DFT results

r2SCAN run on Mn-substituted ZnO (P63mc, Zn-site dopant fraction 1.39%, dopant density 5.9×10²⁰ cm⁻³), without spin-orbit coupling, periodic arrangement of neutral dopant atoms, undoped bulk r2SCAN cell dimensions (remark: not checked against measurements) finished: spin magnetic moment per dopant atom = 5 μ_B, local magnetic moment of Mn = 4.43 μ_B, mag. moment on the atoms bonded to Mn = 0.19 μ_B
r2SCAN run on Zn₂SnO₄ (P₄₁₂₂), with 12.5% of Zn replaced by Ce (3.1 × 10^21 cm^-3), ordered neutral dopants, site CN = 4 (O neighbors), undoped-host lattice (r2SCAN), w/o SOC (remark: not checked against measurements) finished: spin magnetic moment per dopant atom = 1.03 μ_B, local magnetic moment of Ce = 0.89 μ_B, mag. moment on the atoms bonded to Ce = -0.02 μ_B
r2SCAN run on heavily doped InGaZnO₄ (R3m) in which 1.4×10²¹ vanadium atoms per cm³ replace 11.1% of the zinc atoms, gallium and zinc occupying different crystal layers, neutral dopant superlattice, r2SCAN cell parameters of the undoped host, SOC excluded (remark: not checked against measurements) finished: spin magnetic moment per dopant atom = 2 μ_B, local magnetic moment of V = 1.84 μ_B, mag. moment on the atoms bonded to V = -0.01 μ_B
r2SCAN run on Bi-doped 4H-SiC (P6₃mc, 0.781% of Si sites substituted, 3.8×10²⁰ cm⁻³), periodic neutral impurity centers of 3m symmetry, pseudo-cubic site with a first shell of 4 C, pristine r2SCAN lattice vectors, non-SOC calculation (remark: not checked against measurements; another form is close in energy, and other methods may prefer it) finished: spin magnetic moment per dopant atom = 0.75 μ_B, local magnetic moment of Bi = 0.10 μ_B, mag. moment on the atoms bonded to Bi = 0.25 μ_B
r2SCAN run on 3C-SiC:Mg (F-43m, 1.56% of Si sites, [Mg] = 7.6×10²⁰ cm⁻³), without spin-orbit coupling, periodic arrangement of neutral dopant atoms, undoped bulk r2SCAN cell dimensions (remark: not checked against measurements) finished: spin magnetic moment per dopant atom = 2 μ_B, local magnetic moment of Mg = 0.05 μ_B, mag. moment on the atoms bonded to Mg = 0.69 μ_B
r2SCAN run on InP (F-43m) at a substitutional Sn doping level of 3.1×10²⁰ cm⁻³ (P-site dopant fraction x = 1.56%), non-SOC calculation, ordered array of charge-neutral dopants, undoped r2SCAN+rVV10 cell parameters (remark: not checked against measurements; its carriers are neither clearly free nor bound) finished: spin magnetic moment per dopant atom = 0.58 μ_B, local magnetic moment of Sn = 0.09 μ_B, mag. moment on the atoms bonded to Sn = 0.05 μ_B
r2SCAN run on Ge-substituted AlN (P63mc, Al-site dopant fraction 1.39%, dopant density 6.7×10²⁰ cm⁻³), without spin-orbit coupling, periodic arrangement of neutral dopant atoms, undoped bulk r2SCAN cell dimensions (remark: not checked against measurements) finished: spin magnetic moment per dopant atom = 1 μ_B, local magnetic moment of Ge = 0.25 μ_B, mag. moment on the atoms bonded to Ge = 0.45 μ_B